[DFT-PBEsol] AgCd [P4/mmm]: density of states within about 0.2 eV of the Fermi level = 0.256 states/eV per atom, mean Fermi velocity = 15.06 10⁵ m/s, Drude plasma energy (mean over directions) = 9.164 eV, Drude plasma energy (in the basal plane) = 9.125 eV, Drude plasma energy (along c) = 9.241 eV, resistivity times mean free path, ρλ (mean over directions) = 8.775 10⁻¹⁶ Ω m²
[DFT (LDA)] HfSeTe [P3m1], +3% biaxial strain in the (0001) plane, other dimensions held: density of states within about 0.2 eV of the Fermi level = 0.199 states/eV per atom, mean Fermi velocity = 3.484 10⁵ m/s, energy relative to the unstrained cell = 12.94 meV/atom, mean in-plane stress, positive in tension = 3.015 GPa
[DFT-r2SCAN] Ti3Pt [Pm-3n], +2% biaxial strain in the (111) plane, other dimensions held: density of states within about 0.2 eV of the Fermi level = 1.232 states/eV per atom, energy relative to the unstrained cell = 13.74 meV/atom, mean in-plane stress, positive in tension = 6.617 GPa
[r²SCAN+SOC] Zr2Ag3 [P4/nmm], -1% biaxial strain in the (100) plane: density of states within about 0.2 eV of the Fermi level = 0.587 states/eV per atom
[DFT-PBEsol] TaV5 [P-3m1]: density of states within about 0.2 eV of the Fermi level = 1.596 states/eV per atom, shear modulus (Hill average) = 46.26 GPa, Young's modulus (Hill average) = 128.7 GPa, elastic constant C11 = 252.0 GPa, elastic constant C12 = 167.5 GPa, elastic constant C13 = 170.3 GPa
[DFT-HSE06] SrRu2Si2 [I4/mmm]: density of states within about 0.2 eV of the Fermi level = 0.144 states/eV per atom, shear modulus (Hill average) = 70.86 GPa, Young's modulus (Hill average) = 163.1 GPa, elastic constant C11 = 257.6 GPa, elastic constant C12 = 69.02 GPa, elastic constant C13 = 27.80 GPa
[DFT-r2SCAN] WRuCu2 [I-4m2]: density of states within about 0.2 eV of the Fermi level = 0.442 states/eV per atom, mean Fermi velocity = 3.238 10⁵ m/s
[LAK] rock-salt GeC: density of states within about 0.2 eV of the Fermi level = 0.365 states/eV per atom, mean Fermi velocity = 6.915 10⁵ m/s
[rev-vdW-DF2] P2Se3 [P-3m1], on the lattice of As2Se3: density of states within about 0.2 eV of the Fermi level = 0.114 states/eV per atom
[LAK] TaNi6Sn [P4/mmm]: density of states within about 0.2 eV of the Fermi level = 0.538 states/eV per atom
[DFT (LDA)] V3Al [P4/mmm]: density of states within about 0.2 eV of the Fermi level = 0.763 states/eV per atom, mean Fermi velocity = 2.707 10⁵ m/s
[DFT-PBEsol] ZrMoZn4 [F-43m], +1% biaxial strain in the (111) plane, other dimensions held: density of states within about 0.2 eV of the Fermi level = 0.460 states/eV per atom, energy relative to the unstrained cell = 3.231 meV/atom, mean in-plane stress, positive in tension = 3.398 GPa
[DFT (LDA)] SrZn5 [P6/mmm]: density of states within about 0.2 eV of the Fermi level = 0.333 states/eV per atom
[DFT-HSE06] Pt2IrCu3 [P4/mmm]: density of states within about 0.2 eV of the Fermi level = 0.745 states/eV per atom
[AM05] Sr2FeAuO6 [R-3] (remark: not the ground state): density of states within about 0.2 eV of the Fermi level = 0.266 states/eV per atom, spin polarisation near the Fermi level = -21.62 %, largest spin moment on one atom = 2.692 μB
[DFT-r2SCAN] Fe4Pt5 [I4/mmm]: density of states within about 0.2 eV of the Fermi level = 0.805 states/eV per atom, spin polarisation near the Fermi level = -55.27 %, largest spin moment on one atom = 3.340 μB
[HSEsol] NiAu2Zn [I-4m2]: density of states within about 0.2 eV of the Fermi level = 0.240 states/eV per atom, mean Fermi velocity = 10.81 10⁵ m/s
[DFT-PBEsol] SnGe5Si2 [P3m1]: density of states within about 0.2 eV of the Fermi level = 0.089 states/eV per atom
[DFT-PBEsol] AuIn2 [I4/mcm]: density of states within about 0.2 eV of the Fermi level = 0.365 states/eV per atom
[DFT (LDA)] Sn3SSe2Te3 [P3m1]: density of states within about 0.2 eV of the Fermi level = 0.579 states/eV per atom
[DFT (LDA)] InGaSb2Se2Te4 [Pm]: density of states within about 0.2 eV of the Fermi level = 0.189 states/eV per atom
[DFT-PBEsol] Ti3AlB [Pm-3m]: density of states within about 0.2 eV of the Fermi level = 0.592 states/eV per atom
[HSEsol] TiGe2 [I4/mmm], on the lattice of MoGe2: density of states within about 0.2 eV of the Fermi level = 0.645 states/eV per atom, mean Fermi velocity = 5.825 10⁵ m/s
[DFT-HSE06] Hf3Au2 [I4/mmm]: density of states within about 0.2 eV of the Fermi level = 0.822 states/eV per atom, shear modulus (Hill average) = 59.44 GPa, Young's modulus (Hill average) = 155.1 GPa, elastic constant C11 = 185.4 GPa, elastic constant C12 = 101.1 GPa, elastic constant C13 = 113.0 GPa
[HISS] CV2 [P-3m1], +2.4% uniaxial strain along [11-20], other dimensions held: density of states within about 0.2 eV of the Fermi level = 0.254 states/eV per atom, mean Fermi velocity = 3.075 10⁵ m/s, energy relative to the unstrained cell = 8.676 meV/atom, uniaxial stress, positive in tension = 10.97 GPa
[DFT-r2SCAN] Heusler Ru2MnGa [Fm-3m] (remark: not the ground state): density of states within about 0.2 eV of the Fermi level = 0.425 states/eV per atom, mean Fermi velocity = 3.706 10⁵ m/s, spin polarisation near the Fermi level = 69.82 %, largest spin moment on one atom = 3.052 μB
[mBEEF] CoCuSn4 [P4/mmm]: density of states within about 0.2 eV of the Fermi level = 0.389 states/eV per atom
[DFT-PBEsol] Sr2RuAgN [P4/mmm]: density of states within about 0.2 eV of the Fermi level = 0.396 states/eV per atom, shear modulus (Hill average) = 37.75 GPa, Young's modulus (Hill average) = 96.50 GPa, elastic constant C11 = 114.4 GPa, elastic constant C12 = 18.60 GPa, elastic constant C13 = 33.52 GPa
[r²SCAN+D3(BJ)-ATM] Hf3ZrN3 [R3m]: density of states within about 0.2 eV of the Fermi level = 0.574 states/eV per atom
[DFT (LDA)] AgGaSe2 [R-3m]: density of states within about 0.2 eV of the Fermi level = 0.360 states/eV per atom, mean Fermi velocity = 4.758 10⁵ m/s
[DFT-PBEsol] TaWMoP3 [R3]: density of states within about 0.2 eV of the Fermi level = 0.481 states/eV per atom, shear modulus (Hill average) = 139.7 GPa, Young's modulus (Hill average) = 349.9 GPa, elastic constant C11 = 345.2 GPa, elastic constant C12 = 134.9 GPa, elastic constant C13 = 179.8 GPa
[DFT-r2SCAN] ZrMoSe3Te [P3m1]: density of states within about 0.2 eV of the Fermi level = 0.234 states/eV per atom